Simulation summary

- TaTi₃Pt₂Al₆ in P3m1: PBEsol spectral reflectance at 589 nm 55.71 %, n(589 nm) 3.043, Im(ñ) at 589 nm 3.337, n(193 nm) 1.570, Im(ñ) at 193 nm 2.534
- Sr4SnS5 in I4/m: PBEsol (remark: doubtful) spectral reflectance at 589 nm 15.18 %, n(589 nm) 2.276, Im(ñ) at 589 nm 0.003
- CeNi2Ge2 in I4/mmm: SCAN+rVV10 spectral reflectance at 589 nm 44.90 %, n(589 nm) 2.209, Im(ñ) at 589 nm 2.395, n(193 nm) 1.840, Im(ñ) at 193 nm 2.341
- In₃AgGa₄S₈ in P4/m: PBEsol spectral reflectance at 589 nm 26.16 %, n(589 nm) 2.973, n(193 nm) 1.853, Im(ñ) at 193 nm 1.903
- TiMnFeAl in F4̄3m: BEEF-vdW (remark: doubtful) spectral reflectance at 589 nm 57.88 %, n(589 nm) 4.072, Im(ñ) at 589 nm 3.597, n(193 nm) 1.696, Im(ñ) at 193 nm 1.738
- HfPtAl in P6̄2m: PBEsol (remark: doubtful: the cells may differ in a second way, such as a distortion that only some of them made, so their differences needn't come from the stated change) spectral reflectance at 589 nm 58.57 %, n(589 nm) 3.865, Im(ñ) at 589 nm 3.694, n(193 nm) 1.728, Im(ñ) at 193 nm 2.267
- CdHg3S4 in Pm-3m: mTASK spectral reflectance at 589 nm 26.10 %, n(589 nm) 3.072, n(193 nm) 1.261, Im(ñ) at 193 nm 1.811
- AgCl₄ in C2/m: r2SCAN+D3(BJ) spectral reflectance at 589 nm 11.33 %, n(589 nm) 1.443, Im(ñ) at 589 nm 0.736, n(193 nm) 2.002, Im(ñ) at 193 nm 0.097
- TiIrCo₄ in F4̄3m: r²SCAN (remark: doubtful) spectral reflectance at 589 nm 60.27 %, n(589 nm) 3.196, Im(ñ) at 589 nm 3.817, n(193 nm) 0.979, Im(ñ) at 193 nm 2.073
- Hf3Zr3CoIn2 in P-62m: r²SCAN spectral reflectance at 589 nm 51.29 %, n(589 nm) 2.935, Im(ñ) at 589 nm 2.935, n(193 nm) 1.556, Im(ñ) at 193 nm 1.951
- CuAgIn₄Sb₂Se₄ in C222: BEEF-vdW spectral reflectance at 589 nm 33.20 %, n(589 nm) 3.446, Im(ñ) at 589 nm 0.932, n(193 nm) 1.276, Im(ñ) at 193 nm 1.888
- SrCaCu₂Cl₈ in I422: r²SCAN spectral reflectance at 589 nm 11.78 %, n(589 nm) 1.986, Im(ñ) at 589 nm 0.297, n(193 nm) 2.350, Im(ñ) at 193 nm 0.226
- ZnCd3Se4 in Amm2: r²SCAN (remark: doubtful: the k-mesh, or the interpolation on it, may be too coarse) spectral reflectance at 589 nm 20.52 %, n(589 nm) 2.641, Im(ñ) at 589 nm 0.187
- Sc4Ni3PtCu4Sn4 in P-43m: r²SCAN spectral reflectance at 589 nm 52.40 %, Im(ñ) at 589 nm 3.023, n(193 nm) 1.471, Im(ñ) at 193 nm 2.357
- Au₃Ag in Pmm2: r²SCAN spectral reflectance at 589 nm 79.78 %, n(589 nm) 0.627, Im(ñ) at 589 nm 3.124, n(193 nm) 1.364, Im(ñ) at 193 nm 1.334
- ordered Ag₂Te₀.₅S₂.₅ in I4/m: WC spectral reflectance at 589 nm 51.43 %, n(589 nm) 3.000, Im(ñ) at 589 nm 2.951, n(193 nm) 1.314, Im(ñ) at 193 nm 1.698
- Hf₂In₄Ga in P4/mbm: revTPSS spectral reflectance at 589 nm 54.74 %, n(589 nm) 3.476, Im(ñ) at 589 nm 3.269, n(193 nm) 0.888, Im(ñ) at 193 nm 2.570
- VMoCu₁₀ in C2/m: PBEsol (remark: doubtful) spectral reflectance at 589 nm 57.19 %, n(589 nm) 4.201, Im(ñ) at 589 nm 3.493, n(193 nm) 1.290, Im(ñ) at 193 nm 2.113
- mercury telluride in F4̄3m, Sb_{Hg}, doped with 25% antimony: mBJ spectral reflectance at 589 nm 40.34 %, n(589 nm) 3.226, Im(ñ) at 193 nm 1.563
- HfGa₃ in Fmmm: LAK spectral reflectance at 589 nm 51.24 %, n(589 nm) 5.012, Im(ñ) at 589 nm 2.231, n(193 nm) 1.127, Im(ñ) at 193 nm 2.664
- hexagonal-diamond Ge in P63/mmc, Be substituting for Ge, 25% Be: MGGAC spectral reflectance at 589 nm 63.95 %, n(589 nm) 0.748, Im(ñ) at 589 nm 2.291, n(193 nm) 1.474, Im(ñ) at 193 nm 2.414
- ordered Cd₀.₇₅Hg₀.₂₅S in Pm3̄m: r2SCAN+rVV10 spectral reflectance at 589 nm 27.59 %, n(589 nm) 3.208, n(193 nm) 1.487, Im(ñ) at 193 nm 1.859
- CoCuCr₂O₈ in C2/m: PBEsol (remark: doubtful) spectral reflectance at 589 nm 32.24 %, Im(ñ) at 193 nm 1.621
- Sc₃RhNi₂Si₂Ge in Pm: PBEsol spectral reflectance at 589 nm 47.05 %, n(589 nm) 3.320, Im(ñ) at 589 nm 2.533, n(193 nm) 1.678, Im(ñ) at 193 nm 2.025